{"compound": "Al2GeSiO7", "space_group": "Cm", "system": "Sb_{Si}, 1 out of 4", "method": "r2SCAN+rVV10", "remark": "doubtful: it includes the strain energy of another functional's geometry", "substitution energy E_sub [eV]": 7.31}
{"compound": "ilmenite-type TiNiO3", "system": "Al_{Ni}, 1 out of 8", "method": "DFT-PBE", "substitution energy E_sub [eV]": -4.64}